Q: What does PBEsol give for MoTaSi in Pnma?
A: The electronic density of states near the Fermi level (within about 0.4 eV) is 0.665 states/eV per atom.

Q: What does r2SCAN give for GaSc5N6 in C2/m ((001)-plane biaxial strain: +1%) (remark: doubtful)?
A: The me* is 0.33 mₑ.

Q: What does PBEsol give for TeSe2 in P41212?
A: The onset of the high-absorption region (α ≥ 10/μm) is 0.993 eV, the optical reflectance for 589 nm light is 61.40 %, the refractive index at a wavelength of 589 nm is 4.138, the extinction coefficient κ (λ = 589 nm) is 4.060, the refractive index at a wavelength of 193 nm is 1.291 and the extinction coefficient κ (λ = 193 nm) is 1.278.

Q: What does PBEsol give for NiGe2 (nickel digermanide) in C2/m?
A: The average volume per atom is 14.8 Å³ per atom.

Q: What does r2SCAN give for Hf3AuN in Pm-3m (+1% biaxial strain in the (110) plane)?
A: The volumetric mass density is 14.54 g/cc, the ⟨dNN⟩ is 2.374 Å, the smallest first-neighbour distance of nitrogen is 2.194 Å, the distance from nitrogen to the furthest atom in its first coordination sphere is 2.215 Å and the relative change in the (110) interplanar spacing is -0.880 %.

Q: What does r2SCAN give for Cu7V in Fm-3m?
A: The ΔHf is 0.11 eV per atom.

Q: What does r2SCAN give for isoferroplatinum (Pt3Fe) ((001)-plane biaxial strain: -0.8%) (remark: not the ground state)?
A: The electronic density of states near the Fermi level (within about 0.2 eV) is 0.582 states/eV per atom, the average vF is 4.906 10⁵ m/s, the spin polarisation in the vicinity of the Fermi level is -12.79 % and the maximum atom-resolved spin moment is 3.642 μ_B.
In experiments on unstrained Pt3Fe (Pm-3m), the ordered moment is 3.3 μB (for Fe).

Q: What does r2SCAN give for PuNaKCl6 in Cm ((001)-plane biaxial strain: +3%)?
A: The net magnetization is 0.44 μB per atom.

Task: estimate the r2SCAN result for TiVHf2O8 in C222.
Answer: average volume per atom 12.5 Å³ per atom

Q: What does PET-OMat-S (machine-learned potential) give for Be2Hg3Se2Te3 in R3m?
A: The GH is 14.57 GPa, the Hill Young's modulus EH is 39.11 GPa, the elastic stiffness constant C11 is 53.28 GPa, the elastic stiffness constant C12 is 30.75 GPa, the elastic stiffness constant C13 is 31.41 GPa and the elastic stiffness constant C33 is 88.52 GPa.

Task: estimate the LDA result for K2NiF4-type Ca2GeO4 in I4/mmm (-1.5% biaxial strain in the (001) plane).
Answer: calculated min. direct gap 4.090 eV

Q: What does r2SCAN give for Mn2PbF6 in P-31m (magnetic moments reversed on every other (0001) plane)?
A: The net magnetization is 0.00 μB per atom.